Computed values

formula & space group & case & functional & result \\
\hline
2H-tungsten diselenide & - & +2.25% (0001) biaxial strain & PET-OMat-S+D3(BJ) (machine-learned potential) & frequency of the lowest Γ-point optical mode (negative values denote imaginary frequencies) 21.41 cm-1 \\
MgInGaTe$_2$S$_2$ & P1 & - & PBEsol & frequency of the lowest Γ-point optical mode (negative values denote imaginary frequencies) 63.79 cm-1; orientationally averaged electronic relative permittivity ε$_r$,∞ 7.634; long-wavelength refractive index n$_∞$ averaged over polarisation directions 2.763 \\
AuSbO4 & C2/c & - & PET-OMAD-S (machine-learned potential) & frequency of the lowest Γ-point optical mode (negative values denote imaginary frequencies) 88.87 cm-1; average κ$_L$ at 300 K 11.75 W m⁻¹ K⁻¹; κ$_l$,avg (300 K, no isotope scattering) 11.77 W m⁻¹ K⁻¹ \\
K$_3$In$_2$Br$_5$ & I4/mmm & shear strain of +2.25% between the [110] and [001] directions & CAM-B3LYP & frequency of the lowest Γ-point optical mode (negative values denote imaginary frequencies) 18.18 cm-1 \\